First-principles data

Task: estimate the r²SCAN result for a vanadium substitutional on Si paired with C on the Si site in 4H-SiC (4H polytype, charge -1, C1 symmetry, local vibrational mode: the 3rd highest of 5 found about its light atoms, mostly of atoms other than the defect's C, in a phonon gap) (remark: the defect has a further local mode, which wasn't calculated).
Answer: fractional contribution to the mode kinetic energy from one C neighbor 1.67 Å from the defect's C 0.06 and mode kinetic energy fraction on the 3rd-largest contributor of 3 nearby C atoms 0.05

Task: estimate the r²SCAN result for a Si substitutional on Y paired with a N substitutional on O in cubic Y₂O₃ (Ia3̄) (charge +4, C1 symmetry, local vibrational mode: the 2nd highest of 6).
Answer: proportion of the vibrational mode's kinetic energy localised on the silicon of the defect 0.45, squared amplitude of the normalised mass-weighted eigenvector on one O atom at a distance of 1.62 Å from the defect Si 0.35, squared amplitude of the normalised mass-weighted eigenvector on one O atom at a distance of 1.63 Å from the defect Si 0.17 and angular deviation from ⟨110⟩ of the motion of the silicon atom in the defect 5 °

Q: What does r²SCAN give for a vacant O site paired with a P substitutional on Ge in quartz-type GeO₂ (charge -1, C1 symmetry, local vibrational mode: the 4th highest of 7, in a phonon gap)?
A: The proportion of the vibrational mode's kinetic energy localised on the phosphorus of the defect is 0.27, the squared amplitude of the normalised mass-weighted eigenvector on one O atom at a distance of 1.55 Å from the defect P is 0.27, the squared amplitude of the normalised mass-weighted eigenvector on one O atom at a distance of 1.59 Å from the defect P is 0.16, the squared amplitude of the normalised mass-weighted eigenvector on one O atom at a distance of 1.58 Å from the defect P is 0.12, the modal KE fraction (nearby Ge, higher value of 2) is 0.07 and the squared amplitude of the normalised mass-weighted eigenvector on one O atom at a distance of 1.48 Å from the defect P is 0.04.

Task: estimate the r²SCAN result for a Na substitutional on Ga in wurtzite GaN (P6₃mc) (charge -1, Cs but nearly C3v symmetry, local vibrational mode: the 8th highest of 8, mostly of atoms other than the defect's Na, in a phonon gap).
Answer: squared amplitude of the normalised mass-weighted eigenvector on one N atom at a distance of 2.22 Å from the defect Na 0.72, proportion of the vibrational mode's kinetic energy localised on the sodium of the defect 0.09, fraction of the mode's kinetic energy on an N atom 2.19 Å from the defect's Na (larger fraction of 2 such atoms) 0.03 and KE(N)/KE(mode) for N at 2.19 Å from defect Na (lower ratio of 2 such atoms) 0.02